Within HSE06, Be₂(NH₃)B₂N₂F₄ in P3 (remark: or more) is found to have a hole mass in HSE06, in the heaviest direction of 50 mₑ.